magnesium aluminate spinel (Fd$\bar{3}$m), interstitial chlorine atom (Cl$_{\mathrm{i}}$) by r²SCAN with HSE06 band edges (remark: a lower state may be missing; not converged with the cell's size; the carriers may be the host's own; a charge may not be stable; the host's gap may be too narrow) -> charge-state transition level (+2/+1) referenced to the VBM 0.81 eV, charge-state transition level (+2/+1) under the CBM 6.37 eV
monoclinic ZrO2 (P21/c), interstitial C by r²SCAN with HSE06 band edges (remark: a lower state may be missing; an unsure finite-size correction; the host's gap may be too narrow) -> charge-state transition level (+4/+2) referenced to the VBM 2.24 eV, charge-state transition level (+4/+2) under the CBM 2.97 eV
C_S–V_S complex with both defects in the same S plane of free-standing monolayer 2H-WS$_2$ by HSE (remark: such values missed their lab check) -> charge-state transition level (-1/-2) referenced to the VBM 2.52 eV, charge-state transition level (-1/-2) under the CBM -0.16 eV, vacuum-referenced (-1/-2) charge transition level -3.59 eV
silicon, hydrogen-gold pair (H$_{\mathrm{i}}$–Au$_{\mathrm{Si}}$), net spin 1 μB at charge +1 and 2 μB at charge 0 by HSE (remark: the spin is unsure) -> charge-state transition level (+1/0) referenced to the VBM 0.23 eV, donor ionization energy (+1/0) 0.92 eV
low quartz (silica), hydrogen-fluorine pair (H$_{\mathrm{i}}$–F$_{\mathrm{i}}$), net spin 1 μB at charge -1 and 0 μB at charge -2 by HSE (remark: one charge is never the lowest (negative U); the pair isn't bound at some charges) -> charge-state transition level (-1/-2) referenced to the VBM 5.28 eV, charge-state transition level (-1/-2) under the CBM 2.54 eV
ordered In$_{0.75}$Al$_{0.25}$As (P$\bar{4}$3m), ruthenium at the aluminum position (RuAl), an ordered alloy by r²SCAN+rVV10 with HSE06 band edges (remark: spin-orbit coupling matters here, and is left out; less sure for a partly filled d or f shell) -> charge-state transition level (+1/0) referenced to the VBM 0.81 eV, donor ionization energy (+1/0) 0.22 eV
IGZO (P2/m), zinc-gallium pair (ZnGa–GaZn), with its cations ordered, in its lowest form at each charge by HSEsol (remark: its two charges lie on unlike sites or axes; not checked against measurements) -> charge-state transition level (+1/0) referenced to the VBM 0.14 eV, pressure coefficient of ε(+1/0) − E$_V$ -11 meV/GPa, d[E$_C$ − ε(+1/0)]/dP 34 meV/GPa
S_i within the layer of freestanding monolayer MoS$_2$ (2H phase) under a biaxial compressive strain of 2% by r²SCAN+rVV10 (remark: the same atoms are lower as another defect; such values missed their lab check) -> charge-state transition level (+2/+1) referenced to the VBM -0.45 eV, charge-state transition level (+2/+1) under the CBM 2.48 eV, vacuum-referenced (+2/+1) charge transition level -6.55 eV, charge-state transition level (+1/0) referenced to the VBM 0.66 eV, donor ionization energy (+1/0) 1.37 eV, vacuum-referenced (+1/0) charge transition level -5.44 eV
ordered Hf$_{0.5}$Zr$_{0.5}$O$_2$ (Pc), cobalt at the hafnium position (CoHf), net spin 5 μB at charge 0 and 4 μB at charge -1 by HISS (remark: the same atoms are lower as another defect; this method missed its lab check) -> acceptor ionization energy (0/-1) 1.54 eV, charge-state transition level (0/-1) under the CBM 4.96 eV
hawleyite (cadmium sulfide), germanium at the sulfur position (GeS) by r²SCAN with HSE06 band edges (remark: an unsure finite-size correction) -> charge-state transition level (+4/+2) referenced to the VBM 0.71 eV, charge-state transition level (+4/+2) under the CBM 1.40 eV
zinc telluride, arsenic at the tellurium position (AsTe) by HSE (remark: spin-orbit coupling matters here, and is left out; may be too deep; not checked against measurements) -> acceptor ionization energy (0/-1) 0.22 eV, charge-state transition level (0/-1) under the CBM 2.11 eV; vs measured: ZnTe (F-43m): defect level above the valence band 79 meV (for As, acceptor)
single Ge atom adsorbed on a suspended 2H-WSe$_2$ monolayer by HSE (remark: such values missed their lab check) -> acceptor ionization energy (0/-1) 2.37 eV, charge-state transition level (0/-1) under the CBM -0.29 eV, vacuum-referenced (0/-1) charge transition level -3.10 eV
diamond-cubic Ge (Fd-3m), Y on Ge's site, net spin 0 μB at charge +1 and 1 μB at charge 0 by HSE (remark: it has rearranged away from the named sites; one charge is never the lowest (negative U)) -> charge-state transition level (+1/0) referenced to the VBM 0.05 eV, donor ionization energy (+1/0) 0.74 eV
h-boron nitride (P6$_3$/mmc), interstitial silver atom (Ag$_{\mathrm{i}}$) by DD-RSH-CAM (remark: a lower state may be missing; less sure for a partly filled d or f shell; a charge may not be stable; this method missed its lab check) -> charge-state transition level (+1/0) referenced to the VBM 5.15 eV, donor ionization energy (+1/0) 1.58 eV, acceptor ionization energy (0/-1) 5.31 eV, charge-state transition level (0/-1) under the CBM 1.42 eV
trigonal lithium niobate, nickel at the lithium position (NiLi) by HSE (remark: may be too deep; less sure for a partly filled d or f shell; a charge may not be stable; the host's gap is unsure; a less sure level; this method missed its lab check) -> acceptor ionization energy (0/-1) 4.71 eV, charge-state transition level (0/-1) under the CBM 0.52 eV
bismuth adatom on a single layer of GaS in vacuum, with no substrate by r²SCAN+rVV10 + spin-orbit coupling (remark: its spin or shape changed in this method; such values missed their lab check) -> acceptor ionization energy (0/-1) 3.21 eV, charge-state transition level (0/-1) under the CBM -0.41 eV, vacuum-referenced (0/-1) charge transition level -3.28 eV
gallium antimonide, interstitial nitrogen atom (N$_{\mathrm{i}}$) by r²SCAN+rVV10 with HSE06 band edges + a polaron self-interaction correction (remark: an unsure finite-size correction; a lower state may be missing; spin-orbit coupling matters here, and is left out; may be too deep) -> acceptor ionization energy (0/-1) 0.35 eV, charge-state transition level (0/-1) under the CBM 0.53 eV
YAl3N4 (Cm), Ta on Al's site, an ordered alloy, on the 2a site with 4 N neighbours at a mean 1.95 Å by r²SCAN with HSE06 band edges (remark: spin-orbit coupling matters here, and is left out; less sure for a partly filled d or f shell; the host's gap may be too narrow) -> charge-state transition level (+2/+1) referenced to the VBM 2.92 eV, charge-state transition level (+2/+1) under the CBM 0.79 eV, charge-state transition level (+1/0) referenced to the VBM 3.40 eV, donor ionization energy (+1/0) 0.31 eV
sinoite (disilicon dinitride oxide), interstitial manganese atom (Mn$_{\mathrm{i}}$) by DD-RSH-CAM (remark: a lower state may be missing; less sure for a partly filled d or f shell; the host's gap may be too wide; this method missed its lab check) -> charge-state transition level (-1/-3) referenced to the VBM 7.66 eV, charge-state transition level (-1/-3) under the CBM 0.45 eV
monoclinic hafnium oxide (P2$_1$/c), tungsten at the hafnium position (WHf), net spin 2 μB at charge 0 and 3 μB at charge -1 by DD-r²SCAN -> acceptor ionization energy (0/-1) 5.29 eV, charge-state transition level (0/-1) under the CBM 1.29 eV
intralayer interstitial O_i in unsupported monolayer BiOCl by dielectric-dependent range-separated hybrid r²SCAN (remark: the same atoms are lower as another defect; one charge is never the lowest in HSE06 (negative U); a charge is only barely stable; such values missed their lab check) -> charge-state transition level (+2/+1) referenced to the VBM 1.11 eV, charge-state transition level (+2/+1) under the CBM 3.82 eV, vacuum-referenced (+2/+1) charge transition level -7.70 eV, charge-state transition level (+1/0) referenced to the VBM 1.20 eV, donor ionization energy (+1/0) 3.73 eV, vacuum-referenced (+1/0) charge transition level -7.61 eV
BiSbTe$_3$ (P2/m), tantalum at the bismuth position (TaBi), an ordered alloy by HSE (remark: an unsure finite-size correction; spin-orbit coupling matters here, and is left out; less sure for a partly filled d or f shell; a charge may not be stable; this method missed its lab check) -> charge-state transition level (+2/+1) referenced to the VBM 0.40 eV, charge-state transition level (+2/+1) under the CBM 0.22 eV, charge-state transition level (+1/0) referenced to the VBM 0.49 eV, donor ionization energy (+1/0) 0.13 eV
hafnium interstitial embedded in the layer of an unsupported 1T-HfS$_2$ monolayer by HSE (remark: the same atoms are lower as another defect; such values missed their lab check) -> charge-state transition level (+1/0) referenced to the VBM 1.84 eV, donor ionization energy (+1/0) 0.35 eV, vacuum-referenced (+1/0) charge transition level -5.22 eV
CO on Se's site in free-standing monolayer InSe by r²SCAN+rVV10 (remark: such values missed their lab check) -> charge-state transition level (+2/+1) referenced to the VBM -0.38 eV, charge-state transition level (+2/+1) under the CBM 2.45 eV, vacuum-referenced (+2/+1) charge transition level -6.65 eV
single Os atom adsorbed on a suspended 2H-MoTe$_2$ monolayer by HSE (remark: the same atoms are lower as another defect; such values missed their lab check) -> charge-state transition level (+1/0) referenced to the VBM 0.27 eV, donor ionization energy (+1/0) 1.30 eV, vacuum-referenced (+1/0) charge transition level -4.95 eV, acceptor ionization energy (0/-1) 1.34 eV, charge-state transition level (0/-1) under the CBM 0.23 eV, vacuum-referenced (0/-1) charge transition level -3.87 eV
cubic SrTiO3 (Pm-3m), interstitial H by r²SCAN with HSE06 band edges + a hydrogenic model with r²SCAN's band mass (remark: a lower state may be missing; the host's gap is unsure) -> charge-state transition level (+1/0) referenced to the VBM 3.33 eV, donor ionization energy (+1/0) 0.00 eV
N on Zr's site in free-standing monolayer ZrNCl (β) by r²SCAN+rVV10 (remark: one charge is never the lowest in HSE06 (negative U); such values missed their lab check) -> charge-state transition level (+1/0) referenced to the VBM 1.34 eV, donor ionization energy (+1/0) 0.85 eV, vacuum-referenced (+1/0) charge transition level -5.60 eV, acceptor ionization energy (0/-1) 0.81 eV, charge-state transition level (0/-1) under the CBM 1.38 eV, vacuum-referenced (0/-1) charge transition level -6.14 eV
wurtzite GaN (P63mc), Li on Ga's site next to interstitial H, net spin 1 μB at charge 0 and 0 μB at charge -1 by HISS (remark: this method missed its lab check) -> acceptor ionization energy (0/-1) 0.95 eV, charge-state transition level (0/-1) under the CBM 3.11 eV
cubic Sc2O3 (Ia-3), interstitial Cl by DD-RSH-CAM (remark: a lower state may be missing; the host's gap may be too wide; this method missed its lab check) -> charge-state transition level (+3/+1) referenced to the VBM 1.71 eV, charge-state transition level (+3/+1) under the CBM 5.57 eV
cubic boron arsenide (F$\bar{4}$3m), interstitial chromium atom (Cr$_{\mathrm{i}}$) by G0W0@r²SCAN + r²SCAN relaxation energies (remark: a lower state may be missing; less sure for a partly filled d or f shell; not converged with the cell's size; not checked against measurements) -> charge-state transition level (+1/0) referenced to the VBM 0.73 eV
Al7BN8 (Cm), Hf on Al's site, an ordered alloy, on the 4b site with 4 N neighbours at a mean 1.90 Å by HSE (remark: spin-orbit coupling matters here, and is left out; less sure for a partly filled d or f shell; a charge may not be stable; the carriers may be the host's own; the host's gap may be too narrow; this method missed its lab check) -> charge-state transition level (-1/-3) referenced to the VBM 5.00 eV, charge-state transition level (-1/-3) under the CBM 0.06 eV
As_Sn point defect in suspended monolayer 1T-SnS$_2$ by dielectric-dependent range-separated hybrid r²SCAN (remark: the defect holds the carrier little better than the perfect sheet does; such values missed their lab check) -> charge-state transition level (+2/+1) referenced to the VBM -0.15 eV, charge-state transition level (+2/+1) under the CBM 3.73 eV, vacuum-referenced (+2/+1) charge transition level -8.17 eV